First-principles data

| Crystal | Symmetry | Functional | Remark | ΔE relative to P-4m2 [meV/atom] |
|---|---|---|---|---|
| scandium orthoniobate | I41/a, tetragonal | BLYP | doubtful: it includes the strain energy of another functional's geometry | -114.1 |